r²SCAN run on manganese cobalt silicide Mn2CoSi3 in Cmmm, orthorhombic finished: longest distance from Co to its first shell of neighbours = 2.467 Å
r²SCAN run on Sc2TaCo intermetallic in Imm2, orthorhombic, (010)-plane biaxial strain: -1% finished: longest distance from Co to its first shell of neighbours = 2.867 Å, strain normal to the (010) plane = 0.495 %
PBEsol run on Fe2CoNi5 in Pmmm, -1.2% uniaxial strain along [001] finished: longest distance from Co to its first shell of neighbours = 2.484 Å, mean transverse strain = 0.447 %
PBEsol run on CoPdNi3 intermetallic in Imm2, orthorhombic, +2.4% strain applied along the [001] axis finished: longest distance from Co to its first shell of neighbours = 2.865 Å, mean transverse strain = -0.804 %